First-principles data

When RbNa2Bi in Pmmn, no. 59 is calculated with vdW-DF-cx (remark: doubtful: it includes the strain energy of another functional's geometry), the E_form is -0.4 eV atom⁻¹.
We ran r2SCAN on Mo5V3 in Cmmm, no. 65 and found that its E_form is -0.1 eV atom⁻¹.